Calculated properties

LAK on r2SCAN geometries predicts that an In atom (bonded to 6 O; 3.01 Å from the defect) at an O vacancy with one H 2.2 Å away (charge -1; as H on metal; the missing O was bonded to 3 In and 1 Ga; the metals nearest to the vacant site are Ga at 1.6 Å, In at 2.2 Å, In at 2.5 Å, In at 2.5 Å and Ga at 3.4 Å) in amorphous In-Ga-Zn-O (In:Ga:Zn = 2:1:2) (remark: such values missed their lab check, which had only other elements; a learned potential made the glass; it may ionize in a larger cell; metals trap two of the electrons, and in HSE06 such forms are almost never as stable as charge +1) has an indium-115 quadrupolar coupling C_Q of -99 MHz.
HSE06 on r2SCAN geometries gives an In atom (bonded to 5 O at 2.09 to 2.21 Å) in amorphous In-Ga-Zn oxide (In:Ga:Zn = 2:3:1) (defect-free, quenched sample 7) (remark: such values missed their lab check, which had only other elements; a learned potential made the glass) an indium-115 quadrupolar coupling C_Q of 276 MHz.
DFT (r2SCAN) predicts that an In atom (bonded to 6 O at 2.12 to 2.36 Å) in amorphous indium gallium oxide with an atomic In:Ga ratio of 2:1 (sample 4, generated by quenching, no defect introduced) (remark: such values missed their lab check, which had only other elements; a learned potential made the glass) has an indium-115 quadrupolar coupling C_Q of -164 MHz and a ηQ of 0.52.
DFT (r2SCAN) predicts that an In atom (bonded to 5 O and 1 H; to 6 O without the defect; 2.19 Å from the defect) at an O vacancy holding one H (charge -1; as H on metal; the missing O was bonded to 2 In, 1 Ga and 1 Zn; nearest metals In at 2.0 Å, In at 2.2 Å, Zn at 2.5 Å, Ga at 3.0 Å and Zn at 3.1 Å) in amorphous In-Ga-Zn-O (In:Ga:Zn = 2:1:3) (remark: such values missed their lab check, which had only other elements; a learned potential made the glass; metals trap two of the electrons, and in HSE06 such forms are almost never as stable as charge +1) has an indium-115 quadrupolar coupling C_Q of 210 MHz and a ηQ of 0.37.
HSE06 on r2SCAN geometries predicts that an In atom (bonded to 5 O; to 6 O without the defect; 2.45 Å from the defect) at an O vacancy (charge 0; the missing O was bonded to 3 In and 1 Zn; nearest metals In at 2.0 Å, In at 2.1 Å, In at 2.5 Å, Zn at 2.8 Å and In at 3.0 Å) in amorphous In-Zn oxide (In:Zn = 2:1) (remark: such values missed their lab check, which had only other elements; a learned potential made the glass; it may ionize in a larger cell) has an indium-115 quadrupolar coupling C_Q of 175 MHz.
DFT (r2SCAN) gives an In atom (bonded to 6 O; 3.96 Å from the defect) at an O vacancy holding one H (charge +1; as H on metal; the missing O was bonded to 3 In and 1 Ga; nearest metals In at 2.1 Å, Ga at 2.2 Å, In at 2.2 Å, In at 2.5 Å and In at 3.4 Å) in amorphous indium gallium oxide with an atomic In:Ga ratio of 3:1 (remark: such values missed their lab check, which had only other elements; a learned potential made the glass) an indium-115 quadrupolar coupling C_Q of -247 MHz and a ηQ of 0.16.
DFT (r2SCAN) gives an In atom (bonded to 4 O; 3.89 Å from the defect) at interstitial H (charge -1; as a hydroxyl; nearest metals Zn at 2.4 Å, In at 2.6 Å, Ga at 2.6 Å, In at 2.7 Å and In at 2.9 Å) in amorphous In-Ga-Zn oxide (In:Ga:Zn = 3:1:1) (remark: such values missed their lab check, which had only other elements; a learned potential made the glass; metals trap two of the electrons, and in HSE06 such forms are almost never as stable as charge +1; includes a lasting rearrangement of the glass) an indium-115 quadrupolar coupling C_Q of 221 MHz and a ηQ of 0.45.
LAK on r2SCAN geometries predicts that an In atom (bonded to 6 O; 3.39 Å from the defect) at interstitial H (charge -1; as H on metal; nearest metals In at 1.9 Å, In at 2.0 Å, In at 2.9 Å, In at 3.1 Å and In at 3.3 Å) in amorphous indium zinc oxide with an atomic In:Zn ratio of 5:1 (remark: such values missed their lab check, which had only other elements; a learned potential made the glass; usually not the lowest form at this charge; includes a lasting rearrangement of the glass) has an indium-115 quadrupolar coupling C_Q of -146 MHz.
HSE06 on r2SCAN geometries predicts that an In atom (bonded to 4 O; 3.57 Å from the defect) at an O vacancy with one H 2.5 Å away (charge -1; as H on metal; the missing O was bonded to 3 In; the metals nearest to the vacant site are In at 1.6 Å, In at 1.9 Å, In at 2.2 Å, Ga at 3.2 Å and In at 3.5 Å) in amorphous In-Ga oxide (In:Ga = 1:1) (remark: such values missed their lab check, which had only other elements; a learned potential made the glass; metals trap two of the electrons, and in HSE06 such forms are almost never as stable as charge +1; the sign means little, as η is near 1) has an indium-115 quadrupolar coupling C_Q of -307 MHz.
HSE06 on r2SCAN geometries gives an In atom (bonded to 6 O at 2.12 to 2.29 Å) in amorphous In2O3 (sample 6, generated by quenching, no defect introduced) (remark: such values missed their lab check, which had only other elements; a learned potential made the glass; the sign means little, as η is near 1) an indium-115 quadrupolar coupling C_Q of 163 MHz.
HSE06 on r2SCAN geometries predicts that an In atom (bonded to 5 O at 2.05 to 2.24 Å) in amorphous In-Ga-Zn-O (In:Ga:Zn = 10:1:1) (sample 7, generated by quenching, no defect introduced) (remark: such values missed their lab check, which had only other elements; a learned potential made the glass) has an indium-115 quadrupolar coupling C_Q of -151 MHz.
HSE06 on r2SCAN geometries predicts that an In atom (bonded to 5 O; 3.94 Å from the defect) at an O vacancy with one H 2.4 Å away (charge -1; as H on metal; the missing O was bonded to 1 Ga and 2 Zn; the metals nearest to the vacant site are Zn at 1.5 Å, Ga at 1.6 Å, Zn at 1.6 Å, Zn at 3.5 Å and Ga at 3.6 Å) in amorphous InGaZnO4 of low density (5.24 g/cm³) (remark: such values missed their lab check, which had only other elements; a learned potential made the glass; metals trap two of the electrons, and in HSE06 such forms are almost never as stable as charge +1) has an indium-115 quadrupolar coupling C_Q of -220 MHz.
HSE06 on r2SCAN geometries predicts that an In atom (neighbours O at 2.13, 2.17, 2.17 and 2.22 Å; H at 1.79 Å; nearest metal In at 3.25 Å; 1.79 Å from the defect) at an O vacancy holding one H (charge -1; as H on metal; the missing O was bonded to 2 In, 1 Ga and 1 Zn; nearest metals Ga at 2.1 Å, In at 2.1 Å, Zn at 2.5 Å, In at 2.5 Å and In at 3.6 Å) in amorphous In-Ga-Zn-O (In:Ga:Zn = 3:2:1) (remark: such values missed their lab check, which had only other elements; a learned potential made the glass; metals trap two of the electrons, and in HSE06 such forms are almost never as stable as charge +1; includes a lasting rearrangement of the glass) has an indium-115 quadrupolar coupling C_Q of 386 MHz and a ηQ of 0.61.
LAK on r2SCAN geometries gives an In atom (bonded to 6 O; 2.80 Å from the defect) at interstitial H (charge +1; as a hydroxyl; nearest metals Ga at 2.4 Å, Ga at 2.5 Å, In at 2.5 Å, Ga at 2.6 Å and In at 2.8 Å) in amorphous indium gallium oxide with an atomic In:Ga ratio of 1:2 (remark: such values missed their lab check, which had only other elements; a learned potential made the glass) an indium-115 quadrupolar coupling C_Q of 235 MHz.
DFT (r2SCAN) predicts that an In atom (bonded to 6 O; 3.81 Å from the defect) at an O vacancy holding one H (charge +1; as H on metal; the missing O was bonded to 3 In; nearest metals In at 2.1 Å, In at 2.3 Å, In at 2.5 Å, Zn at 3.4 Å and In at 3.5 Å) in amorphous In-Ga-Zn-O (In:Ga:Zn = 5:1:6) (remark: such values missed their lab check, which had only other elements; a learned potential made the glass) has an indium-115 quadrupolar coupling C_Q of 217 MHz and a ηQ of 0.66.
LAK on r2SCAN geometries gives an In atom (bonded to 6 O; 3.91 Å from the defect) at interstitial H (charge +1; as a hydroxyl; nearest metals Zn at 2.2 Å, In at 2.6 Å, In at 2.7 Å, In at 2.7 Å and In at 2.9 Å) in amorphous In-Zn oxide (In:Zn = 1:1) (remark: such values missed their lab check, which had only other elements; a learned potential made the glass) an indium-115 quadrupolar coupling C_Q of 274 MHz.
DFT (r2SCAN) gives an In atom (bonded to 6 O; 2.83 Å from the defect) at interstitial H (charge -1; as a hydroxyl; nearest metals Zn at 2.4 Å, In at 2.5 Å, Zn at 2.7 Å, In at 2.8 Å and In at 3.0 Å) in amorphous In-Ga-Zn-O (In:Ga:Zn = 4:1:1) (remark: such values missed their lab check, which had only other elements; a learned potential made the glass; it may ionize in a larger cell; metals trap two of the electrons, and in HSE06 such forms are almost never as stable as charge +1) an indium-115 quadrupolar coupling C_Q of 193 MHz and a ηQ of 0.59.
LAK on r2SCAN geometries predicts that an In atom (bonded to 6 O; to 5 O without the defect; 3.74 Å from the defect) at an O vacancy holding one H (charge +1; as H on metal; the missing O was bonded to 3 Ga; nearest metals Ga at 1.5 Å, Ga at 1.9 Å, Ga at 3.4 Å, Ga at 3.6 Å and Ga at 3.6 Å) in amorphous In-Ga oxide (In:Ga = 1:5) (remark: such values missed their lab check, which had only other elements; a learned potential made the glass; includes a lasting rearrangement of the glass) has an indium-115 quadrupolar coupling C_Q of 199 MHz.
DFT (r2SCAN) predicts that an In atom (bonded to 5 O; to 6 O without the defect; 3.13 Å from the defect) at an O vacancy with one H 2.8 Å away (charge -1; as H on metal; the missing O was bonded to 1 In, 1 Ga and 2 Zn; the metals nearest to the vacant site are Ga at 1.5 Å, In at 1.8 Å, Zn at 2.7 Å, Zn at 2.9 Å and Zn at 3.0 Å) in amorphous In-Ga-Zn-O (In:Ga:Zn = 3:1:2) (remark: such values missed their lab check, which had only other elements; a learned potential made the glass; it may ionize in a larger cell; metals trap two of the electrons, and in HSE06 such forms are almost never as stable as charge +1) has an indium-115 quadrupolar coupling C_Q of -432 MHz and a ηQ of 0.80.
DFT (r2SCAN) predicts that an In atom (bonded to 4 O; 3.85 Å from the defect) at an O vacancy with one H 2.6 Å away (charge -1; as H on metal; the missing O was bonded to 3 In; the metals nearest to the vacant site are In at 1.7 Å, In at 1.8 Å, In at 2.3 Å, In at 3.1 Å and Ga at 3.4 Å) in amorphous In-Ga-Zn-O (In:Ga:Zn = 2:1:1) (remark: such values missed their lab check, which had only other elements; a learned potential made the glass; it may ionize in a larger cell; metals trap two of the electrons, and in HSE06 such forms are almost never as stable as charge +1) has an indium-115 quadrupolar coupling C_Q of 146 MHz and a ηQ of 0.50.
HSE06 on r2SCAN geometries predicts that an In atom (bonded to 5 O; to 6 O without the defect; 2.34 Å from the defect) at an O vacancy (charge +2; the missing O was bonded to 2 In and 2 Zn; nearest metals Zn at 2.3 Å, In at 2.3 Å, In at 2.3 Å, Zn at 2.8 Å and Zn at 3.2 Å) in amorphous In-Ga-Zn-O (In:Ga:Zn = 1:1:2) (remark: such values missed their lab check, which had only other elements; a learned potential made the glass) has an indium-115 quadrupolar coupling C_Q of -243 MHz.